Computed values

Within r²SCAN+SOC, LaLuPt2 [Amm2] is found to have a calculated bandgap of 0.0 eV.

Zr6PtSb2 [P-62m] was studied in rev-vdW-DF2, where its cell volume per atom equals 22 Å3/atom.

Within mBEEF, YTi2Fe3 [P4/mmm] is found to have a cell volume per atom of 14 Å3/atom.

SrSbBiO6 [P312] (-3% uniaxial strain along [11-20]) was studied in r²SCAN0, where its calculated bandgap equals 4.4 eV.

SrAg2Au2 [I4/mmm] was studied in DFT-PBEsol, where its ρ(300 K) equals 13 μΩ·cm.

Within PET-MAD-S 1.6 (machine-learned potential), SrIn4 [I4/mmm] is found to have a formation enthalpy of -0.4 eV per atom.

Within rVV10, 2H-tungsten ditelluride (+0.8% biaxial strain in the (0001) plane) is found to have a cell volume per atom of 27 Å3/atom.

MgZnS2 [I-42d] was studied in r²SCAN+D3(BJ)-ATM, where its calculated bandgap equals 3.4 eV.

Within DFT-PBEsol, AgCu6Si [P-6m2] is found to have a C33 of 260.6 GPa, a C44 of 40.76 GPa, a ν_VRH of 0.360, a polycrystalline longitudinal sound velocity of 5.065 km s⁻¹, a polycrystalline transverse sound velocity of 2.369 km s⁻¹ and a Debye temperature from elastic constants of 345.7 K.

CaAg5Ga [I-4m2] was studied in DFT-r2SCAN, where its formation enthalpy equals -0.2 eV per atom.

Within PBEsol+D3(BJ), CdSnZn2Te4 [I-4] (-0.75% uniaxial strain along [001]) is found to have a calculated minimum direct energy gap of 1.405 eV.

Within DFT-HSE06, BaMg2SeS2 [Immm] is found to have a highest Γ-point phonon frequency of the simulation cell of 319.6 cm-1 and a mixing energy relative to BaMg2S3 and BaMg2Se3 in the Immm structure of -8.797 meV/atom.

Cu4AlSn [F-43m] was studied in DFT-r2SCAN, where its calculated bandgap equals 0.0 eV.

Within B3LYP+SOC, Cu6SnWSe8 [F-43m] is found to have a calculated bandgap of 1.3 eV.

GaAl2P2As [I-4m2] (+4.5% biaxial strain in the (001) plane) was studied in DFT-r2SCAN, where its lattice parameter along the a axis equals 4.088 Å, its c-axis lattice parameter equals 15.88 Å, its ρ_calc equals 3.260 g cm⁻³, its mean NN distance equals 2.424 Å, its shortest P nearest-neighbour distance equals 2.413 Å and its longest P–neighbour distance in the first coordination sphere equals 2.424 Å.

W3Rh2Pt [P3m1] was studied in DFT-PBEsol, where its formation enthalpy equals 0.0 eV per atom.